DFT results

Calculations on chalcopyrite SnZnP2 with r2SCAN's harmonic phonons, and in part a learned potential's expansion of a structure that it relaxed and DFT didn't yield a band gap shift due to zero-point motion, with phonons from r2SCAN of -75 meV, a band gap renormalization at room temperature relative to the static lattice (r2SCAN phonons) of -148 meV and a dE_g/dT near 300 K (r2SCAN phonons) of -0.375 meV/K.
With r2SCAN's harmonic phonons, and in part a learned potential's expansion of a structure that it relaxed and DFT didn't, we obtain for cubic BeZn3Te4 in No. 215 a band gap shift due to zero-point motion, with phonons from r2SCAN of -63 meV, a band gap renormalization at room temperature relative to the static lattice (r2SCAN phonons) of -150 meV and a dE_g/dT near 300 K (r2SCAN phonons) of -0.393 meV/K.